Computed values

GGA-PBE run on rock-salt PbSe (space group Fm-3m), +2.25% biaxial strain in the (001) plane, other dimensions held finished: hole effective mass (harmonic mean over directions) = 0.134 m_0, energy difference ΔE with respect to the unstrained lattice = 11.21 meV/atom, average in-plane stress (tensile positive) = 2.476 GPa; vs experiment: unstrained PbSe (Fm-3m): hole mass = 0.34 m_e (weighted average)